- Zn2NBr (space group Pna21, no. 33): r²SCAN mean Zn Bader volume 13.3 Å^3, mean N Bader volume 14.1 Å^3, mean Br Bader volume 31.4 Å^3
- LuFePoO6 (space group P-31c, no. 163): r2SCAN+U mean Lu Bader volume 12.3 Å^3, mean Fe Bader volume 7.6 Å^3, mean Po Bader volume 11.6 Å^3, mean O Bader volume 13.9 Å^3
- Ca6Cu2Al (space group Immm): r²SCAN mean Ca Bader volume 18.8 Å^3, mean Cu Bader volume 37.6 Å^3, mean Al Bader volume 60.8 Å^3
- AgI3O8 (space group I-4, no. 82): r²SCAN mean Ag Bader volume 20.3 Å^3, mean I Bader volume 16.2 Å^3, mean O Bader volume 15.7 Å^3
- NdMoBO6 (space group P21/c, no. 14): r²SCAN mean Nd Bader volume 16.0 Å^3, mean Mo Bader volume 10.1 Å^3, mean B Bader volume 1.4 Å^3, mean O Bader volume 14.1 Å^3
- CsK2O (space group P-1, no. 2): r2SCAN+rVV10 mean Cs Bader volume 56.1 Å^3, mean K Bader volume 34.9 Å^3, mean O Bader volume 22.4 Å^3
- LaAl3H12 (space group R-3m, no. 166): r²SCAN mean La Bader volume 19.5 Å^3, mean Al Bader volume 4.9 Å^3, mean H Bader volume 11.9 Å^3
- LiGaZrCl6 (space group P-31c, no. 163): r2SCAN+rVV10 mean Li Bader volume 3.6 Å^3, mean Ga Bader volume 22.8 Å^3, mean Zr Bader volume 11.7 Å^3, mean Cl Bader volume 31.6 Å^3